DFT results

According to PBEsol ΔSCF on HSE06 geometries, an added O atom (bonded to 1 Al at 1.72 Å and 1 Ga at 1.81 Å with an angle of 137°; 0.7 Å into the In0.5Ga0.5As from the interface) at an As dangling bond (backed by one Al, one Ga and one In) with O in place of the As (charge 0; 0.7 Å into the In0.5Ga0.5As from the interface) in a stack of Al2O3 on In0.5Ga0.5As(001) (As-term.) (remark: atoms' shifts narrowly missed their lab check; one small model of the interface; the alloy is an ordered stand-in; includes this model's interface dipole) has an O 1s BE shift (reference: mean peak position inside the amorphous Al2O3, defect absent) of -2.50 eV, an oxygen 1s chemical shift excluding final-state screening, referred to the average photoemission line inside the amorphous Al2O3 film without the defect of -1.39 eV and a core-hole screening part of the oxygen 1s XPS peak shift from the mean position inside the defect-free amorphous Al2O3 layer of -1.11 eV.